1. MgCdSnSe3 (Cm): HSE06 volume per atom 23.7 Å³ per atom
2. Lu2Se3 (#15): PBEsol volume per atom 26.0 Å³ per atom
3. AlMo5 (#65): SevenNet-l3i5 (machine-learned potential) volume per atom 15.7 Å³ per atom
4. WAg2Cu (#123): EAM (force field) volume per atom 16.2 Å³ per atom
5. Ba2AuCuAs2 (Amm2): LDA volume per atom 24.8 Å³ per atom
6. CaLi (#221): MS2 volume per atom 31.3 Å³ per atom
7. CuInSn (#216): PBEsol volume per atom 21.0 Å³ per atom
8. Ag4TiTe4 (I-42m), -4.5% biaxial strain in the (110) plane: r²SCAN+rVV10 volume per atom 27.4 Å³ per atom
9. RbK2NaBr4 (#10): rev-vdW-DF2 volume per atom 35.4 Å³ per atom
10. AsP5 (Cm): optB88-vdW volume per atom 21.0 Å³ per atom
11. Cd3S2Te (#186): PET-OMAD-S (machine-learned potential) volume per atom 27.6 Å³ per atom
12. RhGaS (#31), [010] axis strained uniaxially by +1%: AM05 volume per atom 15.9 Å³ per atom
13. YCuSTe (R-3m): r2SCAN volume per atom 23.7 Å³ per atom
14. Ba2CuO3 (Immm): PET-MAD-S 1.6 (machine-learned potential) volume per atom 17.0 Å³ per atom
15. Mg2NbPd3 (#123): r²SCAN-L volume per atom 15.9 Å³ per atom
16. CaS3 (#41), ε_biax = -0.75% in the (001) plane: LDA volume per atom 20.2 Å³ per atom
17. Nb3Ta4Mo (#123): PET-OMat-S (machine-learned potential) volume per atom 17.9 Å³ per atom
18. Cs2MgI4 (#139): PBEsol volume per atom 44.6 Å³ per atom
19. cubic MgO2, [001] axis strained uniaxially by -3%: WC volume per atom 9.5 Å³ per atom
20. SiPb (#45): LDA volume per atom 25.1 Å³ per atom
21. Ca3Mg3Zn2 (#189): PET-OMAD-S (machine-learned potential) volume per atom 26.0 Å³ per atom
22. W3MoS4Te4 (#156), ε_biax = -3% in the (0001) plane: rVV10 volume per atom 21.3 Å³ per atom
23. TlIn3P2Bi2 (#5): HSE06 volume per atom 31.8 Å³ per atom
24. Sn6STe5 (#164): PET-OMat-S (machine-learned potential) volume per atom 31.4 Å³ per atom
25. B1 BaO: r²SCAN-L volume per atom 21.2 Å³ per atom
26. BaTaNbO6 (#8): PBEsol volume per atom 15.5 Å³ per atom
27. CdSb2 (P-3m1): PBEsol+D3 volume per atom 26.1 Å³ per atom
28. Y3AlIn2O9 (#9): MACE-MPA-0 (machine-learned potential) volume per atom 13.6 Å³ per atom
29. BaSr2CaS4 (#65): PET-OMAD-S+D3(BJ) (machine-learned potential) volume per atom 25.7 Å³ per atom
30. ordered Cd0.75Hg0.25S (#65): HSE06 volume per atom 20.7 Å³ per atom
31. Hg2ZnSSe2 (#44): MACE-MPA-0 (machine-learned potential) volume per atom 27.0 Å³ per atom
32. Ni2CuAl (P4/mmm): PBEsol volume per atom 11.1 Å³ per atom